| Compound | Symmetry | System | Functional | Remark | ΔEf [eV atom⁻¹] |
|---|---|---|---|---|---|
| Mg2HgIn2Sn | Pm | - | DFT-PBEsol | - | -0.1 |
| ScLuF6 | P2/m | - | DFT-PBE | doubtful: it includes the strain energy of another functional's geometry | -3.9 |
| As8Te9 | R-3m | - | r²SCAN+D3(BJ) | doubtful: it includes the strain energy of another functional's geometry | 0.0 |
| ZrTiTaN3 | P3m1 | - | DFT-PBEsol | - | -1.6 |
| NbRh | P4/mmm | - | DFT-PBE | - | -0.4 |
| ordered AlSe0.5S0.5 | P-6m2 | - | PBE+D3(BJ) | - | -0.8 |
| BiIn3Se3Te3 | - | freestanding sheet | WC | doubtful: it includes the strain energy of another functional's geometry | -0.3 |
| Sc5AlN6 | C2/m | - | DFT-PBEsol | - | -1.9 |
| TlCuZrS3 | Cmcm | - | DFT (LDA) | doubtful: it includes the strain energy of another functional's geometry | -1.1 |
| In2AlP2As | P3m1 | - | PBE+D3 | - | -0.3 |
| LaCoGa4 | Pmma | - | DFT-PBE | - | -0.5 |
| Mg6SiO8 | P63mc | - | DFT-r2SCAN | doubtful: it includes the strain energy of another functional's geometry | -2.4 |